Computed values

Calculations on Ga5P3Se3 (Pmm2) with DFT (r2SCAN) yield a harmonic mean of the directional hole effective masses of 0.625 mₑ.

Calculations on AlB4N5 (I-4) with vdW-DF2 yield a harmonic mean of the directional hole effective masses of 0.626 mₑ.

Calculations on CuLi2SbS4 (I-4) with DFT-PBEsol yield a harmonic mean of the directional hole effective masses of 0.655 mₑ, a G_H of 17.00 GPa, a Young's modulus (Voigt–Reuss–Hill average) of 44.86 GPa, a highest zone-center phonon frequency of the computed cell of 386.8 cm-1, an excess enthalpy over a mechanical mixture of I-42m Cu3SbS4 and I-42m Li3SbS4 of 1.141 meV atom⁻¹ and a VRH Poisson's ratio of 0.320.

With DFT-PBEsol, we obtain for LaLiSe2 (R-3m) a harmonic mean of the directional hole effective masses of 0.770 mₑ, a G_H of 21.03 GPa, a Young's modulus (Voigt–Reuss–Hill average) of 53.87 GPa, a C11 of 82.76 GPa and a C12 of 29.87 GPa.

With AK13, we obtain for BiGaO3 (Cm) a harmonic mean of the directional hole effective masses of 1.333 mₑ.

Calculations on Ca4BiTe2Cl (I4/mmm) with GLLB-SC yield a harmonic mean of the directional hole effective masses of 0.664 mₑ.

With DFT (r2SCAN), we obtain for ordered Mg0.5Zn0.5I (P63/mmc) a harmonic mean of the directional hole effective masses of 1.149 mₑ.

Calculations on InLi2RbCl6 (R-3) with DFT-PBEsol (remark: doubtful) yield a harmonic mean of the directional hole effective masses of 1.578 mₑ.

With optB88-vdW, we obtain for Ba2GeI6 (R-3m) a harmonic mean of the directional hole effective masses of 1.465 mₑ, a G_H of 6.92 GPa, a Young's modulus (Voigt–Reuss–Hill average) of 18.44 GPa, a C11 of 28.34 GPa and a C12 of 12.67 GPa.

Calculations on BaTa2O6 (C2/m) with r2SCAN+D3(BJ)-ATM (remark: doubtful) yield a harmonic mean of the directional hole effective masses of 1.288 mₑ.

Calculations on IrAgS2 (R-3m) with DFT-PBEsol (remark: doubtful: the gap is so narrow that the bands may be inverted) yield a harmonic mean of the directional hole effective masses of 0.668 mₑ.

With DFT-PBEsol, we obtain for TlCaSbBr2F4 (C2) (remark: doubtful) a harmonic mean of the directional hole effective masses of 0.992 mₑ.

Calculations on AuYSe2 (R-3m) with EV93 yield a harmonic mean of the directional hole effective masses of 0.458 mₑ.

With DFT (LDA), we obtain for Zn2MgC3N6 (C2/m) a harmonic mean of the directional hole effective masses of 0.856 mₑ.

Calculations on PtSnZrS6 (P3m1) with rVV10 yield a harmonic mean of the directional hole effective masses of 1.342 mₑ, a G_H of 25.65 GPa, a Young's modulus (Voigt–Reuss–Hill average) of 64.14 GPa, a C11 of 142.7 GPa and a C12 of 37.24 GPa.

Calculations on AlLiRb2F6 (P-3m1) with DFT (LDA) (remark: doubtful) yield a harmonic mean of the directional hole effective masses of 7.114 mₑ.

With hybrid DFT (HSE06), we obtain for TlInRuH6 (P312) (remark: doubtful) a harmonic mean of the directional hole effective masses of 2.318 mₑ.

Calculations on WZn2MgO6 (R3) with DFT-PBEsol yield a harmonic mean of the directional hole effective masses of 1.887 mₑ, a G_H of 72.86 GPa, a Young's modulus (Voigt–Reuss–Hill average) of 188.4 GPa, a C11 of 268.6 GPa and a C12 of 116.5 GPa.

Calculations on ZnCs4As2 (R-3m) with DFT (r2SCAN) yield a harmonic mean of the directional hole effective masses of 1.278 mₑ.

Calculations on AlGa2InSb2As2 (Cm) with DFT (r2SCAN) yield a harmonic mean of the directional hole effective masses of 0.098 mₑ.

Calculations on Mg4RbSb3 (P4/mmm) with MS2 yield a harmonic mean of the directional hole effective masses of 0.570 mₑ.

Calculations on BiAuRb2 (Cmcm) with DFT-PBEsol (remark: doubtful) yield a harmonic mean of the directional hole effective masses of 1.175 mₑ.

With mBJ, we obtain for Ga2InAl2As5 (Cm) a harmonic mean of the directional hole effective masses of 0.263 mₑ.

Calculations on Hf2TiO6 (P-31m) with TM yield a harmonic mean of the directional hole effective masses of 0.817 mₑ.